Simulation summary

[r²SCAN] F6GaK2Tl (R-3), O dopant on a F site, 1 of 18 replaced: net spin moment of the cell = 1 μB, largest spin moment on one atom = 0.457 μB
[PBEsol+U] barium nickel trioxide (BaNiO3) (P63mc), W dopant on a Ni site, 1 of 6 replaced: net spin moment of the cell = 2.001 μB, largest spin moment on one atom = 1.673 μB
[r²SCAN] Cr2TiTa2C5 (R3m), Nb substituting for Ti, 1 in 4 (remark: not the ground state; doubtful: two programs disagree under PBEsol): net spin moment of the cell = 18.46 μB
[BEEF-vdW] MgCN2 (R-3m), Sb substituting for C, 1 in 8: net spin moment of the cell = 0.999 μB, largest spin moment on one atom = 0.202 μB
[LDA] Sc3InN4 (Pmmn), Mn substituting for Sc (site 2 of 3), 1 in 12 (remark: doubtful: the moment doesn't fit the electron count, so bands are partly filled on this k-mesh): net spin moment of the cell = 3.742 μB, largest spin moment on one atom = 3.714 μB
[optB88-vdW] orthorhombic ZnSiN2 (Pna21), Fe substituting for Si, 1 in 8: net spin moment of the cell = 4 μB, largest spin moment on one atom = 3.034 μB
[r2SCAN+rVV10] ordered WSe1.5Te0.5 (P-6m2), neutral vacancy on the W sublattice (site 3 of 3), 36 atoms per supercell (remark: doubtful: the moment doesn't fit the electron count, so bands are partly filled on this k-mesh): net spin moment of the cell = 1.278 μB, largest spin moment on one atom = 0.135 μB
[r²SCAN] ordered Sc0.2In0.6Ga0.2N (R3m), neutral vacancy on the N sublattice (next to 3 In and 1 Sc), 30 atoms per supercell (remark: doubtful: the moment doesn't fit the electron count, so bands are partly filled on this k-mesh): net spin moment of the cell = 0.875 μB, largest spin moment on one atom = 0.081 μB
[r²SCAN] rutile SnO2 (P42/mnm), Na substituting for Sn, 25% Na: net spin moment of the cell = 3 μB, largest spin moment on one atom = 0.785 μB
[GGA-PBEsol] Ag2Cr2S6Si (C2/m), P dopant on a S site (3-fold site), 1 of 18 replaced (remark: not the ground state): net spin moment of the cell = 17 μB, largest spin moment on one atom = 2.688 μB
[GGA-PBEsol] Na2ZnGe2Se6 (Fmmm), As substituting for Se (2-fold site), 1 in 24: net spin moment of the cell = 1 μB, largest spin moment on one atom = 0.362 μB
[r²SCAN] F3InV (Pm-3m), Mo dopant on a vanadium site, 1 of 6 replaced (remark: doubtful: the k-mesh, or the interpolation on it, may be too coarse): net spin moment of the cell = 0.344 μB
[DD-r2SCANH] Al3GaIn2Sb6 (Pmm2), neutral vacancy on the In sublattice, 48 atoms per supercell (remark: doubtful): net spin moment of the cell = 1 μB
[DD-r2SCANH] Ba4PtO6 (R-3c), Nb substituting for Pt, 1 in 4: net spin moment of the cell = 1 μB, largest spin moment on one atom = 0.313 μB
[GGA-PBEsol] Ba2BiCa2OP (I4mm), neutral interstitial Ca, 35 atoms per supercell (remark: doubtful: the moment doesn't fit the electron count, so bands are partly filled on this k-mesh): net spin moment of the cell = 1.276 μB, largest spin moment on one atom = 0.074 μB
[r²SCAN] chalcopyrite magnesium germanium diarsenide, vanadium dopant on a Ge site, 1 of 8 replaced: net spin moment of the cell = 1 μB, largest spin moment on one atom = 1.217 μB
[r²SCAN] perovskite zinc metagermanate (Pnma), Bi dopant on a Ge site, 1 of 8 replaced (remark: doubtful: the k-mesh, or the interpolation on it, may be too coarse): net spin moment of the cell = 0.926 μB
[HSE06+D3(BJ)] alpha-arsenic(III) telluride (C2/m), Cr dopant on a Te site (site 3 of 3), 1 of 18 replaced (remark: doubtful: the k-mesh, or the interpolation on it, may be too coarse): net spin moment of the cell = 4 μB
[GGA-PBEsol] C54 Al2Ru, Nb dopant on a Ru site, 1 of 8 replaced (remark: doubtful: the moment doesn't fit the electron count, so bands are partly filled on this k-mesh): net spin moment of the cell = 1.631 μB, largest spin moment on one atom = 0.537 μB
[LDA] Bi3SbSe3Te3 (Cm), Pb substituting for Bi (site 2 of 3), 1 in 9 (remark: doubtful): net spin moment of the cell = 0.259 μB, largest spin moment on one atom = 0.023 μB
[GGA-PBEsol] ordered BaZr0.5Ti0.5O3 (Fm-3m), Nb dopant on a Zr site, 1 of 4 replaced (remark: doubtful): net spin moment of the cell = 0.329 μB, largest spin moment on one atom = 0.089 μB
[mBEEF] LiF2H (R-3m), neutral Li vacancy, 32-atom cell: net spin moment of the cell = 1 μB, largest spin moment on one atom = 0.133 μB
[mBJ] magnesium telluride (MgTe) (R3m), P dopant on a Te site (site 3 of 3), 1 of 12 replaced (remark: doubtful: the moment doesn't fit the electron count, so bands are partly filled on this k-mesh): net spin moment of the cell = 0.828 μB, largest spin moment on one atom = 0.240 μB
[r²SCAN] SrPS3 (P21/c), Sb substituting for S (site 1 of 3), 1 in 24: net spin moment of the cell = 1 μB, largest spin moment on one atom = 0.282 μB